When a single As adatom on clean InAs(110) is calculated with r2SCAN+rVV10 (remark: probably depends on the cell's size), the adatom–As bond length (shortest) at the lowest-barrier diffusion transition state is 2.67 Å, the saddle-point height over the outermost atom of the clean surface, lowest-energy hopping path is 0.06 Å, the net atomic charge from Bader analysis at the saddle of the easiest hop is -0.27 e and the magnitude of the adatom's Hirshfeld spin moment at the transition state of the lowest-barrier hop is 0.31 μ_B.